In3Te4 (R-3m), Ga substituting for In (site 1 of 2), 1 in 12; vdW-DF-C09; density of states within about 0.4 eV of the Fermi level 0.265 states/eV per atom
Zr2TiSn2Se10 (P3m1), neutral Se vacancy (site 7 of 10), 45-atom cell; r2SCAN+D3(BJ); mean outward shift of the defect site's first shell of neighbours 0.052 Å; largest shift of a host atom 0.575 Å